Calculated properties

crystal, symmetry, system, method, volume [Å³ per atom]
La2Mn2Al2C, "C2/m, No. 12", ferromagnetic, PBEsol, 19